| Compound | Space group | System | Method | Mean net Bader charge of 2 oxygen atoms located 2.3 Å from the center of the defect (algebraically lower of 2 site types there) [e] | Partial charge q from Bader analysis of one O atom 2.3 Å away from the defect center, the higher in signed value of 2 types there [e] | net Bader charge of one hafnium atom located 2.7 Å from the centre of the defect [e] | net Bader charge of one oxygen atom located 2.8 Å from the centre of the defect [e] | net Bader charge of one hafnium atom located 2.8 Å from the centre of the defect [e] | net Bader charge of one oxygen atom located 3.0 Å from the centre of the defect [e] |
|---|---|---|---|---|---|---|---|---|---|
| monoclinic HfO2 | P21/c | La on Hf's site next to S on O's site, charge -1, on the O site with 3 Hf at 2.04 to 2.14 Å | DFT (r2SCAN) | -1.34 | -1.29 | 2.54 | -1.29 | 2.53 | -1.29 |